First-principles data

PBE+D3(BJ) predicts that SbScSe2Te (space group R3m) (on the lattice of SbGaSe2Te) has a mean distance to the nearest neighbour of 2.781 Å and a mean distance from the Sc site to its 6 nearest neighbours of 2.805 Å.
DFT (PBEsol) gives a sheet of CaGeSe3 a mean distance to the nearest neighbour of 2.701 Å, a height between the outermost atoms of 6.919 Å, a lattice constant a of 3.751 Å and a mean distance from the Ca site to its 6 nearest neighbours of 2.913 Å.
DFT (PBE) predicts that Zn2InAl3O8 (space group Cm) (+2% uniaxial strain along [100], other dimensions held) has a mean distance to the nearest neighbour of 1.944 Å, a shortest distance from O to its first shell of neighbours of 1.828 Å and a longest distance from O to its first shell of neighbours of 2.236 Å.
DFT (PBEsol) gives Al3N4Y (space group P3m1) (constrained to the InAl3N4 lattice) a mean distance to the nearest neighbour of 1.908 Å and a mean distance from the Y site to its 4 nearest neighbours of 2.144 Å.